diamond-cubic Ge [Fd-3m], O on Ge's site, at the measured lattice, charge -2 by DFT-r2SCAN (remark: such values missed their lab check; one k-point can split like atoms by about 0.3 eV) -> initial-state Ge 2p binding-energy shift from the perfect crystal (mean over 2 atoms 3.8 Å from the defect's centre, the higher in value of 2 sorts there) -0.17 eV, initial-state Ge 2p binding-energy shift from the perfect crystal (one atom 4.0 Å from the defect's centre) -0.54 eV, initial-state Ge 2p binding-energy shift from the perfect crystal (one atom 4.2 Å from the defect's centre) -0.33 eV, initial-state Ge 2p binding-energy shift from the perfect crystal (one atom 4.3 Å from the defect's centre) -0.34 eV, initial-state Ge 2p binding-energy shift from the perfect crystal (mean over 4 atoms 4.4 Å from the defect's centre) -0.61 eV